DFT results

monoclinic (P21/c) HfO2 with V on 3.12% of the cation sites and N on 1.56% of the anion sites, stress-free, one quasi-random Hf31VO63N cell / r2SCAN+rVV10 / mean BEC of V 4.54 e / mean BEC of Hf 5.16 e / mean BEC of O -2.58 e / mean BEC of N -2.11 e